Calculated properties

Task: estimate the r2SCAN result for orthorhombic ZnSiN2 (Pna21).
Answer: r2SCAN high-frequency relative permittivity 4.78

Q: What does r2SCAN give for Cu4TiTe4 (I-42m)?
A: The r2SCAN high-frequency relative permittivity is 11.85.

Q: What does r2SCAN give for AlSiSe3 (P-31m)?
A: The r2SCAN high-frequency relative permittivity is 6.49.

Q: What does r2SCAN give for tetragonal Li2PbMgO4 (I-4m2)?
A: The r2SCAN high-frequency relative permittivity is 4.48.

Task: estimate the r2SCAN result for TaVO5 (Pnma).
Answer: r2SCAN high-frequency relative permittivity 4.39

Task: estimate the r2SCAN result for Ga2TeS2 (I41md).
Answer: r2SCAN high-frequency relative permittivity 5.84

Q: What does r2SCAN give for Zn2GeTe4 (I-42m)?
A: The r2SCAN high-frequency relative permittivity is 9.58.

Task: estimate the r2SCAN result for monoclinic Ga2Se5 (C2/m).
Answer: r2SCAN high-frequency relative permittivity 9.46